Calculations on rhombohedral TiSnO3 (0001) [R-3, No. 148] (against: water) with r2SCAN meta-GGA yield an ionisation potential (IP) with the slab's exchange-correlation functional of 5.09 eV and an electron affinity χ at the slab's level of theory of 3.30 eV.